Computed values

Compound; Symmetry; System; Method; Remark; Result
C5H9NO3S; P1; -; PBEsol+D3(BJ); -; harmonic mean of the directional hole effective masses 2.328 m0
BeMgSi2P4; I-4, No. 82; -; PBEsol; -; "harmonic mean of the directional hole effective masses 0.369 m0; shear modulus (VRH average) 46.02 GPa; E_Hill 117.2 GPa; C11 129.2 GPa; C12 61.14 GPa"
Zn4SSe3; Pmm2, No. 25; -; GLLB-SC; -; harmonic mean of the directional hole effective masses 0.303 m0
PtZnLa2O6; C2/m, No. 12; -; PBEsol; -; harmonic mean of the directional hole effective masses 1.707 m0
TlAgNa2F6; R3, No. 146; -; r2SCAN; doubtful; harmonic mean of the directional hole effective masses 7.870 m0
C3HClTe3; P21/c, No. 14; -; r2SCAN+rVV10+SOC; -; harmonic mean of the directional hole effective masses 1.321 m0
Pb5S2SeTe2; I4mm, No. 107; (110) plane strained biaxially by +0.8%; BLYP; -; harmonic mean of the directional hole effective masses 0.318 m0
C4H8N2O2Se; P-1, No. 2; +3% strain along the [010] axis, no transverse cell relaxation; r2SCAN+D3(BJ); doubtful; harmonic mean of the directional hole effective masses 4.382 m0